ethanol on the clean Re(0001) surface, molecularly adsorbed at 0.95 per nm²; rev-vdW-DF2; d_min(O_ads-Re_surf): 2.32 Å